Simulation summary

formula & system & method & remark & shortest distance from the molecule's H to the surface's Cl [Å] & net Bader charge of the adsorbed molecule [e] \\
\hline
surface-methylated a-SiO$_2$ mimicking SiOCH (per nm²: 2.8 Si-CH$_3$, 1.4 OH) with O-MoCl$_4$* grafted by reaction of MoCl$_5$ at O-H* (byproduct HCl) & H2 adsorbed, 1.45 nm² cell & r2SCAN+rVV10 & one patch of a glass that a learned potential made; the reference surface relaxed to a lower form; the slab may have a lower form & 3.24 & 0.00 \\